First-principles data

| Formula | Symmetry | System | Method | Mean nearest-neighbour distance [angstrom] | Geometric thickness (center to center of the outermost atoms) [angstrom] | Lattice constant a [angstrom] |
|---|---|---|---|---|---|---|
| BiSbSe3 | R3m, no. 160 | two-dimensional crystal, layer count 1 | PBE+D3(BJ) | 2.857 | 6.973 | 4.058 |